First-principles data

crystal	case	method	remark	electron affinity (from the bulk band edge, polarization's positive face) [eV]	electron affinity (from the bulk band edge, polarization's negative face) [eV]
unsupported 8-cation-layer (011) slab cleaved from ferroelectric o-ZrO2 (Pca21)	c as polar axis, positive polar surface functionalized with OH⁻ and negative one with H⁺, areal density 2 per 38 Å² each	one-shot HSE06 on r2SCAN+rVV10 orbitals and geometries	not checked against measurements; sensitive to the arrangement of H; the k-mesh can miss a band edge	1.00	0.44